{"compound": "Mn3SrO4", "space_group": "#123", "system": "on the lattice of SrCu3O4", "method": "PBEsol", "remark": "doubtful", "magnetic moment [μB/atom]": 1.26}
{"compound": "VHf2Se6", "space_group": "P-31m", "method": "rVV10", "magnetic moment [μB/atom]": 0.13}
{"compound": "Sc3MoCo4", "space_group": "P4/mmm", "method": "BEEF-vdW", "magnetic moment [μB/atom]": 0.42}
{"compound": "Ru4FeAl3", "space_group": "P4/mmm", "method": "MS-PBEl", "magnetic moment [μB/atom]": 0.00}
{"compound": "CrVB4", "space_group": "#51", "method": "AM05", "magnetic moment [μB/atom]": 0.20}
{"compound": "CuFe2Sr3O8", "space_group": "#47", "method": "HSE06", "magnetic moment [μB/atom]": 0.61}
{"compound": "FeIrNiGa", "space_group": "F-43m", "method": "PBEsol", "magnetic moment [μB/atom]": 0.89}
{"compound": "Ag5Eu4Sr", "space_group": "#123", "method": "HSE06", "magnetic moment [μB/atom]": 3.04}
{"compound": "SrCoNi3O8", "space_group": "R-3m", "method": "PBEsol", "magnetic moment [μB/atom]": 0.07}
{"compound": "Pt2Co9Fe", "space_group": "#156", "method": "HSE06", "remark": "doubtful: the cell isn't fully relaxed", "magnetic moment [μB/atom]": 1.82}
{"compound": "Co2RhMgC", "space_group": "#123", "system": "+1.5% biaxial strain in the (001) plane", "method": "r2SCAN", "magnetic moment [μB/atom]": 0.45}
{"compound": "Pt2Nb2VS10", "space_group": "#164", "method": "rev-vdW-DF2", "magnetic moment [μB/atom]": 0.07}